gas-phase protolysis Cu(hfac)(cod) + CH3OH → Cu(CH3O)(cod) + Hhfac, Hhfac: hexafluoroacetylacetone (enol), cod: 1,5-cyclooctadiene, hfac: hexafluoroacetylacetonate | ωB97X-D3(BJ) | reaction entropy at 298 K and 1 bar: 29.9 J/(mol K) | zero-point contribution to the reaction enthalpy: 0.4 kJ/mol
the gas-phase reaction Ru(cymene) + Si(OH)3(Si(OH)3) → Ru(Si(OH)3)2(cymene), second reactant: a molecular model of an oxygen vacancy, which is an Si-Si bond; surface modeled: silica; cymene: p-cymene | ωB97X-D3(BJ) (ωB97X-V for some structures) (remark: the new group bends back onto the metal, which a surface may not allow) | reaction entropy at 298 K and 1 bar: -244.2 J/(mol K) | zero-point contribution to the reaction enthalpy: 17.1 kJ/mol